Calculations on a Te-for-O substitution (TeO) in wurtzite zinc(II) oxide in P6₃mc (overall spin moment 0 μB when the defect charge is +6, 1 μB when it is +5) with DFT-r2SCAN (remark: the same atoms are lower as another defect; it has rearranged away from the named sites; one charge is never the lowest (negative U); an unsure charge correction) yield a generalised configuration coordinate offset ΔQ between the +6 and +5 charge states of 15.71 amu^½ Å and a largest atomic displacement between the +6 and +5 charge states of 1.14 Å. Calculations on a complex of a Ti-for-Si substitution and a Mg-for-Si substitution (TiSi–MgSi) in 4H-silicon carbide in P6₃mc (both defects at cubic (k) sites of the Si sublattice, net magnetic moment 2 μB when the charge is 0 and 1 μB when it is -1) with DD-r²SCAN (remark: the spin is unsure) yield a generalised configuration coordinate offset ΔQ between the 0 and -1 charge states of 0.75 amu^½ Å and a largest atomic displacement between the 0 and -1 charge states of 0.07 Å. With DFT-r2SCAN, we obtain for a complex of interstitial N and an In-for-Ga substitution (Nᵢ–In_Ga) in α-gallium(III) nitride (overall spin moment 1 μB when the defect charge is 0, 0 μB when it is -1) (remark: the pair isn't bound at some charges) a generalised configuration coordinate offset ΔQ between the 0 and -1 charge states of 2.38 amu^½ Å and a largest atomic displacement between the 0 and -1 charge states of 0.23 Å. Calculations on a complex of interstitial Cr and substitutional Ga (Crᵢ–Ga_Si) in diamond cubic silicon in Fd-3m (overall spin moment 4 μB when the defect charge is +1, 5 μB when it is 0) with DFT-HSE06 yield a generalised configuration coordinate offset ΔQ between the +1 and 0 charge states of 1.22 amu^½ Å and a largest atomic displacement between the +1 and 0 charge states of 0.08 Å.